| formula | case | theory | remark | net Al GPC at 100 °C [atoms/nm²] | net Ti GPC at 100 °C [atoms/nm²] | net Al GPC at 200 °C [atoms/nm²] | net Ti GPC at 200 °C [atoms/nm²] |
|---|---|---|---|---|---|---|---|
| thermal ALD of Al3Ti on Al-terminated Al3Ti(110) from Ti(N(CH3)2)4, then Al(CH3)3 | doses: 10 Pa for 2 s then 100 Pa for 10 s, with 5 s purges | a mean-field microkinetic model on r2SCAN+rVV10//rev-vdW-DF2 (worse than guessing on published processes) | this model missed its lab check; the model has no sink for the precursor's carbon, so any that stays limits growth; saturation is unsure, as dense layers rebuild the surface; no growth of Al3Ti, with solid TiC favoured; that may be false, as this functional puts deposition too far uphill; not yet steady | 0.00 | 0.00 | 0.017 | 0.00 |